Calculated properties

Formula	Space group	Functional	VB spin splitting [meV]	k-linear spin-splitting coefficient of the valence band [eV Å]	Spin-splitting energy ΔE (CB) [meV]	Conduction band spin splitting parameter αc [eV Å]
ZnSb₂O₃Cl₂	Pnma	r2SCAN + SOC	0.00	0.00	0.00	0.00